Simulation summary

With DFT-r2SCAN, we obtain for YMg5 (P6/mmm) a reflectance at a wavelength of 450 nm of 70 %, a reflectance at a wavelength of 550 nm of 70 %, a reflectance at a wavelength of 633 nm of 68 % and a reflectance at a wavelength of 650 nm of 67 %.

Calculations on Sr2NiIr3Ga4 (P-4m2) with DFT-r2SCAN yield a reflectance at a wavelength of 450 nm of 56 %, a reflectance at a wavelength of 550 nm of 58 %, a reflectance at a wavelength of 633 nm of 61 % and a reflectance at a wavelength of 650 nm of 61 %.

Calculations on tetragonal SnAg2 (I4/mmm) with DFT-r2SCAN yield a reflectance at a wavelength of 450 nm of 65 %, a reflectance at a wavelength of 550 nm of 62 %, a reflectance at a wavelength of 633 nm of 62 % and a reflectance at a wavelength of 650 nm of 62 %.

With DFT-r2SCAN, we obtain for tetragonal Zn3AgTi8 (P4/mmm) a reflectance at a wavelength of 450 nm of 56 %, a reflectance at a wavelength of 550 nm of 59 %, a reflectance at a wavelength of 633 nm of 61 % and a reflectance at a wavelength of 650 nm of 60 %.

Calculations on Sr2AgAl4Ge3 (P-4m2) with DFT-r2SCAN yield a reflectance at a wavelength of 450 nm of 55 %, a reflectance at a wavelength of 550 nm of 53 %, a reflectance at a wavelength of 633 nm of 53 % and a reflectance at a wavelength of 650 nm of 55 %.

Calculations on cubic Mg23La6 (Fm-3m) with DFT-r2SCAN yield a reflectance at a wavelength of 450 nm of 63 %, a reflectance at a wavelength of 550 nm of 68 %, a reflectance at a wavelength of 633 nm of 71 % and a reflectance at a wavelength of 650 nm of 71 %.

Calculations on MnPt5As (P4/mmm) with DFT-r2SCAN yield a reflectance at a wavelength of 450 nm of 60 %, a reflectance at a wavelength of 550 nm of 62 %, a reflectance at a wavelength of 633 nm of 63 % and a reflectance at a wavelength of 650 nm of 63 %.

With DFT-r2SCAN, we obtain for orthorhombic Ru5Mg4P2 (Pbam) a reflectance at a wavelength of 450 nm of 41 %, a reflectance at a wavelength of 550 nm of 45 %, a reflectance at a wavelength of 633 nm of 45 % and a reflectance at a wavelength of 650 nm of 45 %.

With DFT-r2SCAN, we obtain for rhombohedral AuPt8Ca3 (R3m) a reflectance at a wavelength of 450 nm of 54 %, a reflectance at a wavelength of 550 nm of 57 %, a reflectance at a wavelength of 633 nm of 60 % and a reflectance at a wavelength of 650 nm of 61 %.

Calculations on tetragonal Ta3Te2 (I4/mmm) with r²SCAN+rVV10 yield a reflectance at a wavelength of 450 nm of 44 %, a reflectance at a wavelength of 550 nm of 47 %, a reflectance at a wavelength of 633 nm of 49 % and a reflectance at a wavelength of 650 nm of 51 %.

Calculations on YCuBi2 (P4/nmm) with r²SCAN+rVV10 yield a reflectance at a wavelength of 450 nm of 58 %, a reflectance at a wavelength of 550 nm of 54 %, a reflectance at a wavelength of 633 nm of 53 % and a reflectance at a wavelength of 650 nm of 54 %.

With r²SCAN+rVV10, we obtain for orthorhombic Y4Sb3Se (Cmmm) a reflectance at a wavelength of 450 nm of 36 %, a reflectance at a wavelength of 550 nm of 37 %, a reflectance at a wavelength of 633 nm of 34 % and a reflectance at a wavelength of 650 nm of 34 %.

Calculations on CaY5Al4 (P4/mmm) with DFT-r2SCAN yield a reflectance at a wavelength of 450 nm of 57 %, a reflectance at a wavelength of 550 nm of 59 %, a reflectance at a wavelength of 633 nm of 59 % and a reflectance at a wavelength of 650 nm of 60 %.

With DFT-r2SCAN, we obtain for tetragonal Pt3IrZr2Si4 (P-4m2) a reflectance at a wavelength of 450 nm of 53 %, a reflectance at a wavelength of 550 nm of 52 %, a reflectance at a wavelength of 633 nm of 51 % and a reflectance at a wavelength of 650 nm of 51 %.

Calculations on Sr3Pd3Sn (Cmcm) with DFT-r2SCAN yield a reflectance at a wavelength of 450 nm of 45 %, a reflectance at a wavelength of 550 nm of 48 %, a reflectance at a wavelength of 633 nm of 54 % and a reflectance at a wavelength of 650 nm of 56 %.

Calculations on hexagonal CuGdSi (P63/mmc) with DFT-r2SCAN yield a reflectance at a wavelength of 450 nm of 32 %, a reflectance at a wavelength of 550 nm of 37 %, a reflectance at a wavelength of 633 nm of 56 % and a reflectance at a wavelength of 650 nm of 58 %.